Calculated properties

ligand-exchange pathway from PtF₆ + AlI₃ to PtF₅I + AlFI₂ in the gas phase by CCSD(T)//ωB97X-D3(BJ) (remark: not checked against measurements; strong spin-orbit coupling is left out) → H(products) − H(reactants) at 298 K -247.8 kJ/mol
homogeneous gas-phase protolytic reaction between GaF₂I and HI producing GaFI₂ and HF by PBE0-D3(BJ)//ωB97X-D3(BJ) → H(products) − H(reactants) at 298 K -50.9 kJ/mol
homogeneous gas-phase protolytic reaction between SiHCl₂N(CH₃)₂ and HCl producing SiCl₃N(CH₃)₂ and H₂ by CCSD(T)//ωB97X-D3(BJ) → H(products) − H(reactants) at 298 K -79.1 kJ/mol
gas-phase reaction Hf(MeCp)2(CH3)2 + Si(OH)2(OSiH3)2 → Hf(OSi(OH)(OSiH3)2)(MeCp)2(CH3) + CH4, second reactant: a molecular model of a geminal silanol; surface modeled: silica by PW6B95-D3(BJ)//ωB97X-D3(BJ) (remark: not checked against measurements) → H(products) − H(reactants) at 298 K -222.2 kJ/mol
gas-phase protolysis TaH3Cp2 + HCOOH → TaH2(HCOO)Cp2 + H2 by ωB97M-V//ωB97X-D3(BJ) (remark: this method missed its lab check on transition metals' reaction enthalpies) → H(products) − H(reactants) at 298 K -54.1 kJ/mol, Gibbs free energy of the products relative to the reactants at 100 °C and 1 bar -34.3 kJ/mol, Gibbs free energy of the products relative to the reactants at 200 °C and 1 bar -29.3 kJ/mol, Gibbs free energy of the products relative to the reactants at 300 °C and 1 bar -24.7 kJ/mol, Gibbs free energy of the products relative to the reactants at 400 °C and 1 bar -20.2 kJ/mol
homogeneous gas-phase protolytic reaction between NiClI and HI producing NiI₂ and HCl by PBE0-D3(BJ)//ωB97X-D3(BJ) (remark: the same calculation in ωB97M-V missed its lab check on transition metals' reaction enthalpies) → H(products) − H(reactants) at 298 K -23.0 kJ/mol
gas-phase reaction Al(N(CH₃)₂)3 + CH₃ → Al(CH₃NCH₂)(N(CH₃)₂)2 + CH₄ by ωB97M-V//ωB97X-D3(BJ) → H(products) − H(reactants) at 298 K -61.9 kJ/mol, Gibbs free energy of the products relative to the reactants at 100 °C and 1 bar -66.9 kJ/mol, Gibbs free energy of the products relative to the reactants at 200 °C and 1 bar -68.3 kJ/mol, Gibbs free energy of the products relative to the reactants at 300 °C and 1 bar -69.6 kJ/mol, Gibbs free energy of the products relative to the reactants at 400 °C and 1 bar -70.9 kJ/mol
vapor-phase conversion of VCl₄ to V(CH₃N(CH₃)NH)Cl₃ by protonolysis with (CH₃)₂NNH₂ (byproduct HCl) by r2SCAN-D4//ωB97X-D3(BJ) (remark: the same calculation in ωB97M-V missed its lab check on transition metals' reaction enthalpies) → H(products) − H(reactants) at 298 K -34.3 kJ/mol
gas-phase protolysis WH2Cp2 + CH3CH2OH → WH(CH3CH2O)Cp2 + H2 by ωB97M-V//ωB97X-D3(BJ) (remark: this method missed its lab check on transition metals' reaction enthalpies) → H(products) − H(reactants) at 298 K 13.2 kJ/mol, Gibbs free energy of the products relative to the reactants at 100 °C and 1 bar 34.2 kJ/mol, Gibbs free energy of the products relative to the reactants at 200 °C and 1 bar 40.0 kJ/mol, Gibbs free energy of the products relative to the reactants at 300 °C and 1 bar 45.7 kJ/mol, Gibbs free energy of the products relative to the reactants at 400 °C and 1 bar 51.1 kJ/mol
gas-phase protolysis MoHCp(CO)3 + N2H4 → MoH(NH2NH)(CO)3 + CpH by PBE0-D3(BJ)//ωB97X-D3(BJ) (remark: the same calculation in ωB97M-V missed its lab check on transition metals' reaction enthalpies) → H(products) − H(reactants) at 298 K 147.1 kJ/mol
vapor-phase abstraction reaction of IrH(CO)₄ with oxygen atoms producing Ir(CO)₄ and OH by PBE0-D3(BJ)//ωB97X-D3(BJ) (remark: the same calculation in ωB97M-V missed its lab check on transition metals' reaction enthalpies; strong spin-orbit coupling is left out) → H(products) − H(reactants) at 298 K -131.5 kJ/mol
the gas-phase protolysis W(NH2)2Cl4 + NH3 → W(NH2)3Cl3 + HCl by r2SCAN-D4//ωB97X-D3(BJ) (remark: the same calculation in ωB97M-V missed its lab check on transition metals' reaction enthalpies) → H(products) − H(reactants) at 298 K 17.8 kJ/mol